Computed values

Sr<sub>3</sub>OS<sub>2</sub> (C2/c) by r²SCAN -> bulk over shear modulus 1.56, longitudinal sound speed 5.04 km/s, transverse sound speed 2.96 km/s, mean sound speed 3.28 km/s, Debye temperature 337 K, minimum lattice thermal conductivity 0.73 W/(m K)
Y<sub>4</sub>Rh<sub>9</sub>Si<sub>5</sub> (R-3m) by r²SCAN -> interband ε2 (0.5 eV) 107, interband ε2 (0.75 eV) 55, interband ε2 (1 eV) 34, interband ε2 (1.25 eV) 26, interband ε2 (1.5 eV) 24, interband ε2 (2 eV) 21
SrCa<sub>2</sub>Mg<sub>2</sub> (P4/mbm) by r²SCAN -> interband ε2 (0.5 eV) 80, interband ε2 (0.75 eV) 41, interband ε2 (1 eV) 31, interband ε2 (1.25 eV) 17, interband ε2 (1.5 eV) 10, interband ε2 (2 eV) 8.2
TlAsF<sub>6</sub> (R-3) by r²SCAN -> bulk modulus 20 GPa
Li<sub>3</sub>CeU<sub>3</sub>Se<sub>8</sub> (R-3m) by r²SCAN+rVV10 -> volume 25.7 Å³/atom
SrCa<sub>4</sub>Al<sub>5</sub>Sn (P-6m2) by r²SCAN -> colour CIELAB (L*) 80, colour CIELAB (a*) -1, colour CIELAB (b*) 1, colour CIELAB (C*) 1
AuIn<sub>2</sub>S (R-3m) by r²SCAN -> unscreened plasma energy of free electrons 5.30 eV, least unscreened plasma energy over polarisations 5.17 eV, lowest plasmon 12.36 eV, plasmonic quality −ε1/ε2 at 633 nm 0.44, sunlight absorbed by an opaque piece 37 %, daylight through a 10 nm film 25 %
BaSrNiGe (R3m) by r²SCAN+rVV10 -> shear modulus 7.9 GPa, Young's modulus 21.1 GPa, Poisson ratio 0.34, density 4.47 g/cm³, hydrostatic bulk modulus 20.6 GPa, universal anisotropy index 5.9